r²SCAN shifted to the HSE06 gap predicts that trigonal Cs₃TlSe₂O₈ (space group P3̄m1) has a RI at 589 nm (polarization ⊥ c) of 1.73 and a refractive index n_c at 589 nm of 1.75.
r²SCAN+rVV10 shifted to the HSE06 gap gives monoclinic C₁₀H₁₈O₂ (space group P2₁) a refractive index n_c at 589 nm of 1.58, a RI at 589 nm (along b) of 1.61 and an index of refraction for a-polarized light (589 nm) of 1.63.
r²SCAN+U+rVV10 shifted to the HSE06 gap gives Fe3(PO4)2·8H2O (space group C2/m) an index of refraction at 18° to the a-axis for a wavelength of 589 nm of 1.63, a RI at 589 nm (along b) of 1.64 and a RI at 589 nm (32° from the c axis) of 1.67. In experiments on Fe3(PO4)2·8H2O (C2/m), the refractive index is 1.579.
r²SCAN+rVV10 shifted to the HSE06 gap gives monoclinic SnAg₂Rb₂Cl₆ (space group C2/m) a RI at 589 nm (along b) of 1.93, a RI at 589 nm (3° from the c axis) of 1.93 and a refractive index at 589 nm nearly parallel to a* of 2.05.
r²SCAN+rVV10 shifted to the HSE06 gap predicts that triclinic C₁₈H₃₂Cl₂N₁₂O₄Zn (space group P1̄) has a n (λ = 589 nm, E at 28° to b) of 1.67, a RI at 589 nm (27° from the c axis) of 1.68 and an index of refraction at 48° to the a-axis for a wavelength of 589 nm of 1.71.
r²SCAN+U shifted to the HSE06 gap predicts that monoclinic LiVO₄C (space group P2₁/c) has an index of refraction at 28° to the a-axis for a wavelength of 589 nm of 1.87, a RI at 589 nm (along b) of 1.89 and a RI at 589 nm (29° from the c axis) of 1.98.
r²SCAN+rVV10 shifted to the HSE06 gap predicts that monoclinic BiY₂Cs₃Se₆ (space group C2/m) has an index of refraction at 589 nm for light polarized perpendicular to the ab-plane of 2.52, a RI at 589 nm (along b) of 2.69 and an index of refraction for a-polarized light (589 nm) of 2.70.
r²SCAN+rVV10 shifted to the HSE06 gap gives monoclinic Nb₃K₂Cl₉ (space group C2/m) a refractive index at 589 nm nearly normal to the ab plane of 1.90, a RI at 589 nm (along b) of 1.97 and an index of refraction at 4° to the a-axis for a wavelength of 589 nm of 2.05.
r²SCAN+rVV10 shifted to the HSE06 gap gives triclinic TiN₃Cl₃ (space group P1̄) an index of refraction at 32° to the a-axis for a wavelength of 589 nm of 1.99, a n (λ = 589 nm, E at 44° to b) of 2.04 and a n (λ = 589 nm, E at 46° to b) of 2.47.
r²SCAN shifted to the HSE06 gap gives monoclinic Co₅KS₈ (space group C2/m) a RI at 589 nm (along b) of 3.93, a refractive index n_c at 589 nm of 4.67 and a n(589 nm) for E ⊥ bc of 4.96.
r²SCAN+U shifted to the HSE06 gap predicts that triclinic SrMo₂P₃O₁₂ (space group P1̄) has a n (λ = 589 nm, E at 48° to b) of 1.76, an index of refraction at 17° to the a-axis for a wavelength of 589 nm of 1.80 and a RI at 589 nm (20° from the c axis) of 1.88.
r²SCAN+rVV10 shifted to the HSE06 gap predicts that C10H12N2O2 (space group P21) has a RI at 589 nm (34° from the c axis) of 1.66, a RI at 589 nm (along b) of 1.83 and an index of refraction at 22° to the a-axis for a wavelength of 589 nm of 1.97.
r²SCAN+rVV10 shifted to the HSE06 gap gives CaAl2Si2-type Cd₂BaAs₂ (space group P3̄m1) a RI at 589 nm (polarization ⊥ c) of 4.04 and a refractive index n_c at 589 nm of 3.93.
r²SCAN+rVV10 shifted to the HSE06 gap predicts that orthorhombic C₂H₅ClZn (space group Pbca) has an index of refraction for a-polarized light (589 nm) of 1.76, a RI at 589 nm (along b) of 1.87 and a refractive index n_c at 589 nm of 1.74.
r²SCAN shifted to the HSE06 gap predicts that monoclinic Y₃LaS₆ (space group P2₁/m) has an index of refraction at 3° to the a-axis for a wavelength of 589 nm of 2.61, a RI at 589 nm (along b) of 2.64 and a refractive index at 589 nm nearly normal to the ab plane of 2.64.
r²SCAN shifted to the HSE06 gap+SOC predicts that tetragonal ULi₄S₅ (space group I4/m) has a RI at 589 nm (polarization ⊥ c) of 2.96 and a refractive index n_c at 589 nm of 2.87.